compound  space group  functional  mean distance d_avg of the 4 nearest atoms from the Zr site [Å]
ZrSi2N4  Cc  DFT (PBE)  2.116
ZrSi2O6  C2  DFT (PBEsol)  1.952
ZrSiC2  Cm  DFT (PBEsol)  2.135
ZrGe2Si3N8  C2  r2SCAN meta-GGA  2.021